Calculations on KAgNi2F6 in P4/mmm with r²SCAN+U yield a splitting between the top valence band and the next same-spin band of 0.00 eV.

Calculations on barium neptunium sulfide (Ba4Np3S10) in I4/mmm with r²SCAN+rVV10 yield a splitting between the top valence band and the next same-spin band of 0.00 eV.

Calculations on TlCuFeSe2 in I-4m2 with DFT-r2SCAN yield a splitting between the top valence band and the next same-spin band of 1.08 eV.

Calculations on FrK2CoO2 in I4/mmm with DFT-r2SCAN yield a splitting between the top valence band and the next same-spin band of 0.00 eV.

With r²SCAN+U, we obtain for CaNiSbO(PO4)2 in Pnma a splitting between the top valence band and the next same-spin band of 0.00 eV.

With DFT-r2SCAN, we obtain for Sr2CuF6 in I4/mmm a splitting between the top valence band and the next same-spin band of 0.93 eV.

With r²SCAN+U, we obtain for zinc scandium vanadium oxide (ZnScVO4) in C2/m a splitting between the top valence band and the next same-spin band of 0.00 eV.

With r²SCAN+U, we obtain for K3UCl6 in P21/c a splitting between the top valence band and the next same-spin band of 0.00 eV.